At the r²SCAN level, near-interface N_O in an a-SiO2/a-InGaZnO4 stack (1.3 Å deep in the a-InGaZnO4 layer measured from interface 1, bonded to 1 Ga and 2 In) (remark: one site in one model; a metastable level in HSE06; the glass itself may hold the carrier; includes a wider rearrangement of the stack; a lower state of another sort isn't counted; not converged with the cell's size; an unsure charge correction; the same calculation in HSE06 missed its lab check) shows a +5/+4 CTL referenced to the VBM of amorphous InGaZnO4 of 0.92 eV.